First-principles data

1. hexagonal C (0001)/TiAl (101): r2SCAN+rVV10 work of separation 0.51 J/m², shortest distance across 2.27 Å, contact potential -0.15 eV
2. WSi2 (110)/MoSe2 (0001): r2SCAN+rVV10 (remark: this method failed a lab check: work of separation) work of separation 0.71 J/m²
3. Sc (0001) on WSi2 (001): r2SCAN+rVV10 (remark: this method failed its lab check) work of separation 4.09 J/m², work of adhesion (at most twice the metal's surface energy) 3.00 J/m², contact angle 0 degrees
4. LaRh (010)/As2S3 (010): r2SCAN+rVV10 (remark: this method failed a lab check: work of separation) work of separation 2.52 J/m²
5. GaP (110)/hexagonal BN (0001): r2SCAN+rVV10 work of separation 0.26 J/m², shortest distance across 3.43 Å, interface dipole 0.20 eV
6. P4/mmm Sr2Nb5O9(001) on F-43m ZnS(110): r2SCAN+rVV10 (remark: this method failed a lab check: work of separation) work of separation 0.62 J/m²
7. TiSi2 (021) (Cmcm)/NiSi2 (110): r2SCAN+rVV10 work of separation 2.23 J/m², shortest distance across 2.17 Å, contact potential 0.18 eV
8. Sn (100) on PdCoO2 (01−12): r2SCAN+rVV10 (remark: this method failed its lab check) work of separation 1.42 J/m², work of adhesion (at most twice the metal's surface energy) 1.19 J/m², contact angle 0 degrees